According to DFT-r2SCAN, an As$_{\mathrm{O}}$ center in bixbyite indium(III) oxide (total magnetic moment 0 μB for q = +3 and 1 μB for q = +2, metastable configuration at q = +3) (remark: it has rearranged away from the named sites; a lower electronic state was found; one charge is never the lowest (negative U); one vibration describes it poorly; the host also self-traps holes; such barriers missed their lab check, and real ones can be far lower) has a classical barrier to hole trapping by the defect in charge state +2, from configuration-coordinate curves of 0.21 eV.
At the DD-r²SCAN level, the Ba$_{\mathrm{Hf}}$-Ta$_{\mathrm{Hf}}$ associate in monoclinic hafnia (M$_{tot}$ = 1 μ_B at q = -2, M$_{tot}$ = 2 μ_B at q = -3) (remark: the spin is unsure; the pair isn't bound at some charges; such barriers missed their lab check, and real ones can be far lower) shows a height of the crossing point above the initial-state minimum in the configuration coordinate diagram, electron capture at q = -2 of 0.03 eV and a Marcus-theory energy barrier to electron capture, initial charge -2 of 0.03 eV.
At the DFT-HSE06 level, Mn on Ga's site next to a vacancy of N in wurtzite GaN (P63mc) (net spin 4 μB at charge +3 and 3 μB at charge +2) (remark: from an extrapolated curve; such barriers missed their lab check, and real ones can be far lower) shows a height of the crossing point above the initial-state minimum in the configuration coordinate diagram, electron capture at q = +3 of 2.05 eV.
According to HISS, a vacancy of N in BN (F-43m) (net spin 1 μB at charge +2 and 0 μB at charge +1) (remark: such barriers missed their lab check, and real ones can be far lower) has a classical barrier to hole trapping by the defect in charge state +1, from configuration-coordinate curves of 0.00 eV and an activation barrier for capture of a hole at charge +1, Marcus model of 0.00 eV.
At the DFT-HSE06 level, a Pt$_{\mathrm{Al}}$ center in corundum (aluminum oxide) (M$_{tot}$ = 1 μ_B at q = -2, M$_{tot}$ = 0 μ_B at q = -3) (remark: one charge is never the lowest (negative U); such barriers missed their lab check, and real ones can be far lower) shows a height of the crossing point above the initial-state minimum in the configuration coordinate diagram, electron capture at q = -2 of 0.03 eV and a Marcus-theory energy barrier to electron capture, initial charge -2 of 0.03 eV.
At the DD-r²SCAN level, a C$_{\mathrm{O}}$ center in hexagonal lanthana (No. 164) (total magnetic moment 0 μB for q = +4 and 1 μB for q = +3, metastable configuration at q = +3) (remark: it has rearranged away from the named sites; one charge is never the lowest (negative U); from an extrapolated curve; such barriers missed their lab check, and real ones can be far lower) shows a height of the crossing point above the initial-state minimum in the configuration coordinate diagram, electron capture at q = +4 of 0.39 eV.
At the DD-r²SCAN level, a vacancy of As next to interstitial H in zinc-blende GaAs (F-43m) (net spin 0 μB at charge +2 and 1 μB at charge +1, in a metastable form at charge +1) (remark: one charge is never the lowest (negative U); from an extrapolated curve; such barriers missed their lab check, and real ones can be far lower) shows a classical barrier to hole trapping by the defect in charge state +1, from configuration-coordinate curves of 0.02 eV.
According to HISS, the Au$_{\mathrm{Si}}$-Cr$_{\mathrm{i}}$ associate in diamond cubic silicon (No. 227) (M$_{tot}$ = 3 μ_B at q = 0, M$_{tot}$ = 4 μ_B at q = -1) (remark: from an extrapolated curve; such barriers missed their lab check, and real ones can be far lower) has a height of the crossing point above the initial-state minimum in the configuration coordinate diagram, electron capture at q = 0 of 0.04 eV and a classical barrier to hole trapping by the defect in charge state -1, from configuration-coordinate curves of 1.87 eV.
According to DFT-HSE06, a Cl$_{\mathrm{C}}$ center in 3C-silicon carbide (M$_{tot}$ = 1 μ_B at q = +2, M$_{tot}$ = 0 μ_B at q = +1) (remark: such barriers missed their lab check, and real ones can be far lower) has a height of the crossing point above the initial-state minimum in the configuration coordinate diagram, electron capture at q = +2 of 0.26 eV and a Marcus-theory energy barrier to electron capture, initial charge +2 of 0.24 eV.
According to DFT-r2SCAN, an O$_{\mathrm{i}}$ center in cubic yttria (No. 206) (M$_{tot}$ = 1 μ_B at q = -1, M$_{tot}$ = 0 μ_B at q = -2) (remark: one charge is never the lowest (negative U); such barriers missed their lab check, and real ones can be far lower) has a height of the crossing point above the initial-state minimum in the configuration coordinate diagram, electron capture at q = -1 of 0.64 eV.
According to HISS, a Tc$_{\mathrm{Si}}$ center in β-silicon nitride (M$_{tot}$ = 1 μ_B at q = 0, M$_{tot}$ = 0 μ_B at q = -1) (remark: such barriers missed their lab check, and real ones can be far lower) has a height of the crossing point above the initial-state minimum in the configuration coordinate diagram, electron capture at q = 0 of 2.10 eV and a Marcus-theory energy barrier to electron capture, initial charge 0 of 2.01 eV.
According to DFT-HSE06, Ti on Ga's site next to a vacancy of O in β-Ga2O3 (C2/m) (on the Ga site with 6 O neighbours at a mean 2.00 Å and the O site with 4 Ga neighbours at a mean 2.01 Å, net spin 0 μB at charge +3 and 1 μB at charge +2) (remark: one charge is never the lowest (negative U); the pair isn't bound at some charges; from an extrapolated curve; such barriers missed their lab check, and real ones can be far lower) has a height of the crossing point above the initial-state minimum in the configuration coordinate diagram, electron capture at q = +3 of 0.01 eV.
According to HISS, a Mg$_{\mathrm{Ti}}$ center in anatase titania (M$_{tot}$ = 2 μ_B at q = +2, M$_{tot}$ = 1 μ_B at q = +1) (remark: the same atoms are lower as another defect; such barriers missed their lab check, and real ones can be far lower) has a height of the crossing point above the initial-state minimum in the configuration coordinate diagram, electron capture at q = +2 of 0.47 eV.
At the DD-r²SCAN level, the Mg$_{\mathrm{Zn}}$-V$_{\mathrm{Zn}}$ associate in InGaZnO$_4$ (IGZO) (No. 10) (cation-ordered structure, total magnetic moment 1 μB for q = +1 and 0 μB for q = 0) (remark: one charge is never the lowest (negative U); such barriers missed their lab check, and real ones can be far lower) shows a height of the crossing point above the initial-state minimum in the configuration coordinate diagram, electron capture at q = +1 of 0.05 eV, a Marcus-theory energy barrier to electron capture, initial charge +1 of 0.07 eV and an activation barrier for capture of a hole at charge 0, Marcus model of 0.02 eV.
According to DFT-r2SCAN, an Ag$_{\mathrm{Ge}}$ center in rutile germania (M$_{tot}$ = 2 μ_B at q = -1, M$_{tot}$ = 1 μ_B at q = -2) (remark: such barriers missed their lab check, and real ones can be far lower) has a height of the crossing point above the initial-state minimum in the configuration coordinate diagram, electron capture at q = -1 of 0.17 eV, a Marcus-theory energy barrier to electron capture, initial charge -1 of 0.17 eV, a classical barrier to hole trapping by the defect in charge state -2, from configuration-coordinate curves of 0.87 eV and an activation barrier for capture of a hole at charge -2, Marcus model of 0.85 eV.
According to DD-r²SCAN, an Au$_{\mathrm{Zr}}$ center in m-zirconium dioxide (total magnetic moment 1 μB for q = -2 and 0 μB for q = -3, metastable configuration at q = -2) (remark: it has rearranged away from the named sites; one vibration describes it poorly; the host also self-traps holes; such barriers missed their lab check, and real ones can be far lower) has a classical barrier to hole trapping by the defect in charge state -3, from configuration-coordinate curves of 1.73 eV and an activation barrier for capture of a hole at charge -3, Marcus model of 0.39 eV.